{"compound": "clean Cu(111) vs. amorphous SiO2 with 4.1 OH/nm²", "system": "initial uptake of (cyclopentadienyl)tris(dimethylamido)hafnium after the inhibitor acetic acid (100 Pa; a layer with a one-molecule gap in each cell wherever it stays), precursor pressure of 10 Pa", "method": "transition-state theory on r2SCAN+rVV10 (no better than guessing on published processes)", "remark": "this method missed its lab check on sticking probabilities; first steps on ideal surfaces, not a film's selectivity; one patch of a glass that a learned potential made; the slab has a lower form; this approach missed its lab check on selectivity; uptake on Cu(111) is rough; uptake on SiO2 is rough", "log10 of the ratio of the uptake rate on Cu(111) to that on SiO2 at 150 °C": -5.1, "log10 of the ratio of the uptake rate on Cu(111) to that on SiO2 at 250 °C": -3.7}